First-principles data

Crystal & Symmetry & Method & Result \\
\hline
rhombohedral Ce$_{2}$SbBi & R$\bar{3}$m, rhombohedral & PBEsol & net spin moment 0.4 μB/atom \\
tetragonal Sn$_{2}$PbSiO$_{8}$ & I$\bar{4}$m2, tetragonal & revPBE & average volume per atom 13 A^3/atom \\